Simulation summary

Q: What does HSE06 hybrid DFT give for WTiTa2O8 in Cm?
A: The theoretical E$_{gap}$ is 0.00 eV.

Task: estimate the r2SCAN meta-GGA result for YSc2In2N5 in R3m (+1.5% uniaxial strain along [0001]).
Answer: electron band mass 0.57 mₑ

Q: What does rSCAN give for Ba$_2$IrO$_4$ in I4/mmm (-1% biaxial strain in the (001) plane)?
A: The mean density of states in a window of roughly ±0.2 eV centred on E$_F$ is 0.498 states/eV per atom.

Q: What does DFT (PBEsol) give for ordered CdBe$_2$Se$_{1.5}$Te$_{1.5}$ in P3m1 (+1.6% biaxial strain in the (0001) plane)?
A: The strain energy is 3.651 meV per atom and the average in-plane normal stress (+ tensile, − compressive) is 1.633 GPa.

Task: estimate the r2SCAN meta-GGA result for SrCd$_2$Br$_6$ in C2/m.
Answer: atomic volume 34.1 A^3/atom

Q: What does SevenNet-0 (machine-learned potential) give for ordered Zn$_{0.75}$Hg$_{0.25}$Se in Fmm2 (Aem2 order)?
A: The atomic volume is 25.4 A^3/atom.

Q: What does DFT (PBEsol) give for Ir$_3$Si$_2$ in P$\bar{3}$m1 (-2% biaxial strain in the (0001) plane)?
A: The theoretical E$_{gap}$ is 0.00 eV.

Q: What does r2SCAN meta-GGA give for wurtzite CdSe in P63mc?
A: The electron band mass is 0.10 mₑ.
Experiment gives it an electron mass of 0.13 m_e (wurtzite, 300 K).

Task: estimate the HSE06 hybrid DFT result for LiMnIrO$_6$ in P$\bar{3}$1c (remark: doubtful).
Answer: net spin moment 0.11 μ_B/atom

Task: estimate the DD-r2SCANH result for Pb$_2$MgSe$_3$ in Immm (+3% biaxial strain in the (001) plane, other dimensions held).
Answer: theoretical smallest direct gap 1.772 eV

Q: What does r2SCAN meta-GGA give for CaIrInSn in Cmc2$_1$ (at 2 GPa)?
A: The unit cell dimension a is 4.335 angstrom, the lattice parameter b is 10.55 angstrom, the lattice parameter c is 7.622 angstrom, the volumetric mass density is 8.872 g/cm³, the avg. NN distance r$_{NN}$ is 2.785 angstrom and the average nearest-neighbor distance at the 10-coordinate In site is 3.081 angstrom.

Q: What does DFT (PBEsol) give for V$_2$WN$_3$ in P3 (-1% biaxial strain in the (0001) plane)?
A: The atomic volume is 9.5 A^3/atom.

Q: What does DFT (PBEsol) give for Ba$_4$Au$_2$BiP in Pmmm?
A: The B$_0$ is 39 GPa.

Task: estimate the r2SCAN meta-GGA result for Al$_2$ZrO$_5$ in Cmcm.
Answer: directional harmonic mean hole mass ⟨1/m$_h$*⟩⁻¹ 1.183 mₑ, shear modulus (VRH average) 77.35 GPa, Young's modulus E in the Hill approximation 201.6 GPa, ν$_{VRH}$ 0.303 and polycrystalline longitudinal sound velocity 8.082 km s⁻¹

Q: What does evGW@r2SCAN give for Rb$_2$TaSBr$_5$ in I4mm (on the lattice of Cs2TaSBr5)?
A: The theoretical E$_{gap}$ is 5.03 eV.

Q: What does r2SCAN+rVV10 give for AlBNP in C2/m (at 15 GPa)?
A: The unit cell dimension a is 11.66 angstrom, the lattice parameter b is 3.161 angstrom, the lattice parameter c is 5.525 angstrom, the volumetric mass density is 3.019 g/cm³, the avg. NN distance r$_{NN}$ is 1.640 angstrom and the shortest Al–X distance (X in the first shell) is 1.839 angstrom.